Formula & Symmetry & System & Functional & Remark & Result \\
\hline
ZrNiSi(11-20) surface & P6_3mc, no. 186 & 4.0 Å film & HSE12s & doubtful: it includes the strain energy of another functional's geometry & surface energy σ 2.30 J/m² \\
PtCu5Zn6 & Immm, no. 71 & - & MACE-MPA-0 (machine-learned potential) & - & bulk elastic modulus 119 GPa \\